Formula  Space group  System  Functional  Remark  Electron effective mass [electron masses]
tetragonal Zn₄S₂SeTe  I-4  -  revTPSS  -  0.13
rhombohedral strontium bismuth bromide (Sr₂BiBr)  R-3m  -  mBEEF  -  0.23
Cd3MgSe2S2  R3m  2 + 2 superlattice  TM  -  0.14
AlSiP  P3m1  -  r2SCAN meta-GGA  -  0.34
monoclinic lanthanum gadolinium tantalum oxide (LaGdTa₂O₈)  P2  1:1 superlattice  DFT (PBEsol)  doubtful  9.24
monoclinic Al₂SeSBr₂  Pm  -  PBEsol+D3  -  0.29
monoclinic iridium tin sulfide (IrSnS)  P2₁/c  -  AM05  -  1.69
Sr2OTe  P4/nmm  -  HSE06 hybrid DFT  -  0.35
monoclinic Mg₂Cd₄S₄TeSe  Cm  -  r2SCAN meta-GGA  -  0.18
monoclinic SrSbO₂Br  P2₁/m  -  HSE06 hybrid DFT  -  0.90
cubic ScAlO₃ (scandium aluminate)  Pm-3m  -  MS2  -  0.62
Ga2In2PAs3  Pmm2  -  r2SCAN meta-GGA  -  0.04
Ga2SeS  P63mc  -  optPBE-vdW  -  0.17
monoclinic V₂CoIrNi₂Si₆  Pm  1:1 superlattice  r2SCAN meta-GGA  doubtful: the gap is so narrow that the bands may be inverted  4.39
MgZrO3  R3c  -  DFT (PBEsol)  doubtful  1.67
tetragonal ordered ZnSe₀.₅S₀.₅  P-4m2  1:1 superlattice  HSE06 hybrid DFT  -  0.16